{"formula": "orthorhombic InAg2Pd2Ba", "sg": "Cmmm, #65", "xc": "DFT-r2SCAN", "formation energy per atom [eV per atom]": -0.44}
{"formula": "orthorhombic RuIr2Si", "sg": "Pnma, #62", "xc": "DFT-r2SCAN", "magnetic moment per atom [μ_B/atom]": 0.00}